DFT results

HSEsol gives a freestanding sheet of TaMoTe4 a work function of 5.19 eV.

DFT-r2SCAN gives La2GeS5(1 0 0) (Pbam, #55) (11.6 Å slab) a work function of 5.66 eV.

DFT (LDA) predicts that a freestanding sheet of TiF (R-3m, #166) (4L) has a work function of 4.80 eV.

DFT-r2SCAN predicts that SrNi3Ge2(10-10) (P63/mmc, #194) (6.9 Å slab) has a work function of 4.17 eV.

HSE03 gives the (110) surface of Fe2IrAl3 (P4/mmm) (8.2 Å film) (remark: doubtful) a work function of 4.64 eV.

SG4 predicts that the (110) surface of Y3Pt2Ni (P4/mmm) (12.1 Å film) has a work function of 3.17 eV.

r2SCAN+D3(BJ) gives MgSc4PdCu2(11-20) (R-3m, #166) (4.7 Å slab) a work function of 3.56 eV.

DFT-PBEsol predicts that the (010) surface of SrCaAuAl (Amm2) (6.5 Å film) has a work function of 3.07 eV.

HSE12 gives a (110) slab of Sc2PdCu2 (thickness ≈ 12 Å, indices referred to the ordered cell) a work function of 3.78 eV.

DFT-PBEsol gives cubic BaSi2(0 0 1) (5.0 Å slab) a work function of 3.13 eV.

DFT-PBEsol gives Sc3RhNi2(1 1 0) (P4/mmm, #123) (8.9 Å slab) a work function of 3.77 eV.

DFT-HSE06 predicts that IrPd3(1 0 0) (I4/mmm, #139) (3.9 Å slab) has a work function of 5.06 eV.

vdW-DF3-opt1 gives TaCu2(11-20) (P6/mmm, #191) (6.3 Å slab) a work function of 5.17 eV.

DFT-HSE06 predicts that Hf4FePt(1 0 1) (P4/mcc, #124) (4.2 Å slab) has a work function of 3.73 eV.

r2SCAN+rVV10 gives the (10-10) surface of Hf3PdNi2Al3 (P-62m) (6.0 Å film) a work function of 4.11 eV.

DFT-r2SCAN predicts that a (0001) film of Ag4Cu (about 11 Å thick ({111} on the underlying cubic axes), with Pd for the outermost Ag) has a work function of 5.21 eV.